{"compound": "Au₃Zn on InGaAs₂(001)", "method": "r2SCAN meta-GGA", "interface energy per unit area [J/m2]": 0.60}
{"compound": "Mo₂B on GaAs(001)", "method": "r2SCAN meta-GGA", "interface energy per unit area [J/m2]": 1.60}
{"compound": "Cr on β-Ga2O3(010)", "method": "r2SCAN meta-GGA", "interface energy per unit area [J/m2]": 2.05}
{"compound": "ErH2 on 3C-SiC(001)", "method": "r2SCAN meta-GGA", "interface energy per unit area [J/m2]": 1.96}
{"compound": "TiAl on BAs(110)", "method": "r2SCAN meta-GGA", "interface energy per unit area [J/m2]": 0.74}
{"compound": "LaRu₂ on AlSb(110)", "method": "r2SCAN meta-GGA", "interface energy per unit area [J/m2]": -0.53}
{"compound": "Ru₂Si on H-terminated diamond(001)", "method": "r2SCAN meta-GGA", "interface energy per unit area [J/m2]": 2.34}
{"compound": "NbCrN on BeTe(001)", "method": "r2SCAN meta-GGA", "interface energy per unit area [J/m2]": 0.37}